Calculations on 4H-ZnS (P63mc) (+0.5% biaxial strain in the (11-20) plane) with r2SCAN yield a median photon energy of the optical transitions of 6.817 eV, a strain energy per atom of 0.335 meV atom⁻¹ and a mean in-plane stress σ∥ (positive = tensile) of 0.708 GPa.
Calculations on Co3Ga2SnGe (C2/c) (no spin) with r2SCAN yield an average volume per atom of 14 Å3/atom.
With r2SCAN, we obtain for SiSeS (#127) a computed VBM–CBM gap of 0.0 eV.
With WC, we obtain for TaNbMn (#74) (spins ferromagnetic) a net spin moment of 0.2 μB per atom.
Calculations on LaCu₃P₂ (#164) with HSE06 (remark: doubtful: it includes the strain energy of another functional's geometry) yield a heat of formation of -0.7 eV per atom.
With r2SCAN, we obtain for HfTiCSi (#6) (+2% biaxial strain in the (100) plane) a maximum first-shell Ti–neighbour separation r_max of 2.395 Å and a strain along the (100) plane normal of -1.018 %.
With PBEsol, we obtain for Ir2Cu3Al3 (P3m1) (+1% biaxial strain in the (0001) plane) (remark: doubtful) a mean in-plane stress σ∥ (positive = tensile) of 3.417 GPa.
With MACE-MPA-0 (machine-learned potential), we obtain for FeNi₇ (#187) an average volume per atom of 11 Å3/atom.
Calculations on Ti₂S₃ (#148) with GFN1-xTB (tight binding) (remark: doubtful: it relaxed to a cell whose proportions differ from the given one's by over 8%) yield a computed VBM–CBM gap of 0.0 eV.
With MACE-MPA-0 (machine-learned potential), we obtain for RhCoNi₂Ag₂ (#8) a minimum optical phonon frequency ω_min at the Γ point (imaginary modes negative) of 72.99 cm⁻¹.
Calculations on HfZrSiO₆ (#107) with MS-B86bl yield a direction-averaged hole mass mh (harmonic mean) of 1.037 m_e.
Calculations on MgCdZn₄Se₆ (#156) (-1.5% uniaxial strain along [1-100]) with MS-PBEl yield an electron band mass of 0.12 m_e.